## Zr4CrN5 (R-3m)
MACE-MPA-0 (machine-learned potential) results
energy of formation: -1.45 eV/atom

## CsTaF6 (R-3m, #166)
DFT (r2SCAN) results
median energy of the optical transitions: 13.09 eV

## LuMn4Cu3O12 (Im-3, #204)
DFT (r2SCAN) results
density of states within about 0.4 eV of the Fermi level: 0.201 states/eV per atom
spin polarisation near the Fermi level: 11.31 %
largest spin moment on one atom: 2.958 μB

## Hf2PdN (Cmcm, #63)
DFT-PBEsol results
lowest optical phonon at the zone centre (negative if imaginary): 62.88 cm⁻¹

## Pt2Al3 (P-3m1, #164), +1.5% shear strain between [0001] and [1-100]
hybrid DFT (HSE06) results
computed band gap: 0.00 eV

## ZrGa12 (Fm-3m, #225)
TM results
energy of formation: 0.31 eV/atom

## InZrN2 (P4/mmm), on the lattice of YZrN2
DFT-PBEsol results
bulk modulus: 171 GPa

## chalcopyrite LiInTe2
GW (G0W0 from PBE) results
computed smallest direct gap: 2.394 eV
expt.: band gap 1.46 eV (chalcopyrite)

## Fe5Co2Pt (R3m, #160), +1.5% biaxial strain in the (0001) plane
DFT (r2SCAN) results
density of states within about 0.2 eV of the Fermi level: 0.569 states/eV per atom
spin polarisation near the Fermi level: -50.85 %
largest spin moment on one atom: 3.106 μB
energy relative to the unstrained cell: 6.624 meV/atom
mean in-plane stress, positive in tension: 5.651 GPa

## C10H10Br4N2Pt (C2/m, #12), +4.5% shear strain between [001] and [010]
r2SCAN+D3(BJ) results
mean electron mass: 3.01 m_e

## Sb2AlP2As (I4/mmm, #139)
PET-OMAD-S (machine-learned potential) results
volume: 20.4 Å³/atom

## Ba2SeH2 (I4/mmm, #139)
SCAN results
mean electron mass: 0.48 m_e